Formula & Symmetry & System & Theory & Remark & E_f [eV] \\
\hline
Sn4S7Te & R3m & neutral Sn interstitial, 24-atom cell, from the pure elements & LDA & doubtful: it includes the strain energy of another functional's geometry & -0.4 \\
defect chalcopyrite CdGa2Te4 & I-4 & neutral Te vacancy, 35-atom cell, from the pure elements & PBEsol & - & 2.1 \\
SiO2 & Imma & neutral vacant O site (site 1 of 3), O-rich limit, 36-atom supercell & PBE & - & 5.2 \\
Sn3Ge5 & R3m & neutral vacant Sn site (site 1 of 3), Ge-rich limit, 32-atom supercell & PBE & doubtful: it includes the strain energy of another functional's geometry & 1.7 \\
Si3CGe2 & P3m1 & neutral Cu interstitial, 36-atom cell, from the pure elements & PET-OMat-S (machine-learned potential) & - & -0.3 \\
LaYH6O6 & P-6 & neutral O self-interstitial, 28-atom supercell, elemental reference states & PBE & doubtful: it includes the strain energy of another functional's geometry & 0.5 \\
Na3VO4 & I-42m & neutral vacant vanadium site, 32-atom supercell, elemental reference states & PBE & doubtful: it includes the strain energy of another functional's geometry & 13.0 \\
SrGa2H2 & P-3m1 & neutral H interstitial, 30-atom cell, from the pure elements & r²SCAN+D4 & doubtful: it includes the strain energy of another functional's geometry & 1.1 \\
In3Al2P5 & Imm2 & neutral vacant Al site, 30-atom supercell, elemental reference states & r2SCAN & doubtful: it includes the strain energy of another functional's geometry & 5.5 \\
chalcopyrite ZnGeAs2 & - & neutral interstitial O atom, 32-atom supercell, elemental reference states & r²SCAN+D3(BJ) & doubtful: it includes the strain energy of another functional's geometry & -1.4 \\
SnGeSSe & Pm & neutral antisite S on the Se sublattice (next to 2 Ge and 1 Sn), 32-atom supercell, elemental reference states & r2SCAN & doubtful: it includes the strain energy of another functional's geometry & -0.1 \\
Hf3TiSe8 & P2/m & neutral vacant Hf site (site 3 of 3), 24-atom supercell, elemental reference states & SevenNet-l3i5+D3(BJ) (machine-learned potential) & - & 6.9 \\